HSE gives Mn substituting for Mg in MgRu2Ge2 (space group I4/mmm) (1 in 5) a density of states within about 0.4 eV of the Fermi energy of 0.196 states/eV per atom, a spin polarization near the Fermi level of -5.78 %, a net spin magnetisation per cell of 4.902 Bohr magnetons and a maximum local spin moment of 4.752 Bohr magnetons.
TM predicts that a neutral v_Ag center in AgNi2Te3 (space group P-3m1) (simulation box of 36 atoms) has a density of states within about 0.4 eV of the Fermi energy of 0.389 states/eV per atom.
r²SCAN gives a neutral As-on-Al antisite (4-fold site) in In3AlN2As2 (space group Pm) (32-atom cell) a density of states within about 0.4 eV of the Fermi energy of 0.078 states/eV per atom.
TM gives Au3Co2Hf3 (space group P-62m) a density of states within about 0.4 eV of the Fermi energy of 0.650 states/eV per atom.
GGA-PBEsol gives a neutral v_Sb center in SnMnSb2O8 (space group Cmmm) (simulation box of 24 atoms) (remark: not the ground state) a density of states within about 0.4 eV of the Fermi energy of 0.233 states/eV per atom, a spin polarization near the Fermi level of 81.51 %, a net spin magnetisation per cell of 5 Bohr magnetons and a maximum local spin moment of 2.311 Bohr magnetons.
GGA-PBEsol gives a Sn_Ti center in alpha-Ti2O3 (site fraction 1/16) a density of states within about 0.4 eV of the Fermi energy of 0.520 states/eV per atom.
r²SCAN gives a neutral v_Cu center (14-fold site) in Cu6YGe2 (space group P4/mmm) (simulation box of 36 atoms) a density of states within about 0.4 eV of the Fermi energy of 0.322 states/eV per atom.
DFT-LDA predicts that a Fe_W center (6-fold site) in WNbS3Te (space group Pmm2) (12.5% Fe doping) has a density of states within about 0.4 eV of the Fermi energy of 0.364 states/eV per atom.
r²SCAN gives a Ni_Co center in GaCoCuO4 (space group Imma) (site fraction 1/4) (remark: not the ground state; doubtful) a density of states within about 0.4 eV of the Fermi energy of 0.279 states/eV per atom, a spin polarization near the Fermi level of -83.90 % and a net spin magnetisation per cell of 19 Bohr magnetons.
r²SCAN predicts that GaHgZnV (space group Pmmm) has a density of states within about 0.4 eV of the Fermi energy of 0.454 states/eV per atom, an isotropic shear modulus μ (Hill approximation) of 59.11 GPa, a Young's modulus (Voigt–Reuss–Hill average) of 153.1 GPa, an energy of mixing ΔE_mix (reference states: VZn2Ga and VHg2Ga, both in space group P4/mmm) of 20.30 meV per atom, a VRH Poisson's ratio of 0.295 and a longitudinal wave velocity of the polycrystalline aggregate of 4.452 km/s.
r²SCAN gives Hf substituting for Ta (site 3 of 3) in Ta5Mo (space group C2/m) (1 in 20) a density of states within about 0.4 eV of the Fermi energy of 1.036 states/eV per atom.
DFT-LDA predicts that a P_B center in AlB2-type TiB2 (space group P6/mmm) (site fraction 1/16) has a density of states within about 0.4 eV of the Fermi energy of 0.237 states/eV per atom.
HSEsol predicts that a neutral Va_Mo center (site 1 of 5) in Mo5VTi2N4 (space group Pmm2) (simulation box of 24 atoms) has a density of states within about 0.4 eV of the Fermi energy of 0.401 states/eV per atom.
HSE gives Ni2InSnBi2 (space group P42/mcm) a density of states within about 0.4 eV of the Fermi energy of 0.378 states/eV per atom and an energy of mixing ΔE_mix (reference states: Ni2InSn3 and Ni2InBi3, both in space group P42/mcm) of 23.52 meV per atom.
r²SCAN gives a neutral Hf-on-Fe antisite in Hf3Fe2In (space group P4/mmm) (24-atom cell) a density of states within about 0.4 eV of the Fermi energy of 0.645 states/eV per atom.
GGA-PBEsol gives Ca2LaYGa4Si3Ge (space group Cm) a density of states within about 0.4 eV of the Fermi energy of 0.361 states/eV per atom and an energy of mixing ΔE_mix (reference states: Ca2LaYGa4Si4 and Ca2LaYGa4Ge4, both in space group C2/m) of 1.959 meV per atom.
r2SCAN+SOC gives Na substituting for Sr (9-fold site) in Sr5Ag2In (space group Fmmm) (1 in 20) a density of states within about 0.4 eV of the Fermi energy of 0.681 states/eV per atom.
mTASK predicts that CuIr2La2 (space group C2/m) has a density of states within about 0.4 eV of the Fermi energy of 0.489 states/eV per atom.
OFR2 predicts that AuPt9V2 (space group P4/mmm) has a density of states within about 0.4 eV of the Fermi energy of 0.935 states/eV per atom, a spin polarization near the Fermi level of 30.87 % and a maximum local spin moment of 1.015 Bohr magnetons.
r2SCAN+SOC gives Zn4Cu4Au (space group I4/mmm) a density of states within about 0.4 eV of the Fermi energy of 0.277 states/eV per atom.
HSE gives a neutral O interstitial in NaIn3 (space group Pm-3m) (32-atom cell) a density of states within about 0.4 eV of the Fermi energy of 0.346 states/eV per atom.
rev-vdW-DF2 gives a neutral Ru-on-Nb antisite in TiNb2Ru6Al3 (space group I4/mmm) (24-atom cell) a density of states within about 0.4 eV of the Fermi energy of 0.518 states/eV per atom.
GGA-PBEsol predicts that AuAg3 (space group I4/mmm) (remark: doubtful) has a density of states within about 0.4 eV of the Fermi energy of 0.267 states/eV per atom.
MS1 gives Sb10Se3 (space group R-3m) a density of states within about 0.4 eV of the Fermi energy of 0.161 states/eV per atom.
optPBE-vdW gives a neutral v_O center (next to 1 Nb and 1 Sc) in Nb2ScBa3O9 (space group P-3m1) (simulation box of 30 atoms) a density of states within about 0.4 eV of the Fermi energy of 0.300 states/eV per atom.
HISS gives Ni2B (space group I4/mcm) a density of states within about 0.4 eV of the Fermi energy of 0.348 states/eV per atom.
GGA-PBEsol gives a Cd_Au center in fcc Au (site fraction 1/27) (remark: doubtful) a density of states within about 0.4 eV of the Fermi energy of 0.308 states/eV per atom.
DFT-LDA gives Hf2As (space group P4/nmm) (remark: doubtful) a density of states within about 0.4 eV of the Fermi energy of 0.531 states/eV per atom.
DFT-LDA predicts that a neutral N_i center in WNbGeSi3 (space group P4mm) (simulation box of 24 atoms) has a density of states within about 0.4 eV of the Fermi energy of 0.333 states/eV per atom.
GGA-PBEsol gives Sn substituting for Ge in Zr4NiGe (space group I422) (1 in 4) a density of states within about 0.4 eV of the Fermi energy of 1.106 states/eV per atom.
HSE gives a Sc_Nb center (3-fold site) in GaNb3C2 (space group P63/mmc) (site fraction 1/24) a density of states within about 0.4 eV of the Fermi energy of 0.248 states/eV per atom.
GGA-PBEsol predicts that Co substituting for Zn in Hf4ZnN3 (space group P63/mmc) (1 in 6) has a density of states within about 0.4 eV of the Fermi energy of 0.379 states/eV per atom.